* Li₆Mg₃CrGe₂O₁₂ [No. 6]: r2SCAN+U largest longitudinal piezoelectric strain coefficient 14.5 pC/N, largest longitudinal piezoelectric stress coefficient 1.17 C/m², largest transverse coefficient e31,f of a clamped film 1.14 C/m², hydrostatic piezoelectric coefficient 2.8 pC/N, largest piezoelectric shear coefficient 17.6 pC/N
* hexagonal yttrium orthoferrite [No. 185]: r2SCAN+U largest longitudinal piezoelectric strain coefficient 0.3 pC/N, largest longitudinal piezoelectric stress coefficient 0.05 C/m², largest transverse coefficient e31,f of a clamped film 0.06 C/m², hydrostatic piezoelectric coefficient 0.0 pC/N, least principal strain coefficient in a field along the polar axis -0.1 pC/N, largest piezoelectric shear coefficient 0.7 pC/N
* Mg₄MnTe₄S [No. 82]: r2SCAN+rVV10 largest longitudinal piezoelectric strain coefficient 4.5 pC/N, largest longitudinal piezoelectric stress coefficient 0.18 C/m², largest transverse coefficient e31,f of a clamped film 0.17 C/m², hydrostatic piezoelectric coefficient 0.0 pC/N, largest piezoelectric shear coefficient 7.9 pC/N
* Gd₂WO₆ [No. 19]: r²SCAN largest longitudinal piezoelectric strain coefficient 2.3 pC/N, largest longitudinal piezoelectric stress coefficient 0.26 C/m², largest transverse coefficient e31,f of a clamped film 0.68 C/m², hydrostatic piezoelectric coefficient 0.0 pC/N, largest piezoelectric shear coefficient 11.3 pC/N